Q: What does DFT-HSE06 give for a vacancy of N next to interstitial H in wurtzite AlN in P63mc (charge +1, spin 1/2, about C1 symmetry, nucleus: Al with 1 H at 1.79 Å and 3 N at 1.84 to 1.85 Å, 3.43 Å from the atom with the most spin) (remark: this charge is never the stable one)?
A: The ²⁷Al nuclear quadrupole coupling constant (NQCC) is 19.5 MHz, the η_Q is 0.18, the Voronoi spin population of the atom is 0.017 electrons, the s-orbital spin population in the atom's PAW sphere is 0.003 electrons, the site-projected net spin of p character (PAW sphere) is 0.008 electrons and the d-orbital spin population in the atom's PAW sphere is 0.005 electrons.

Q: What does DFT-HSE06 give for a carbon dopant on an oxygen site adjacent to a nitrogen dopant on an oxygen site in alpha-Al2O3 in R-3c, rhombohedral (charge +2, spin 1/2, about C1 symmetry, nucleus: Al with 5 O at 1.86 to 2.00 Å and 1 N at 1.96 Å, 2.86 Å from the atom with the most spin) (remark: the sign means little, as η is near 1)?
A: The ²⁷Al nuclear quadrupole coupling constant (NQCC) is -2.93 MHz and the η_Q is 0.95.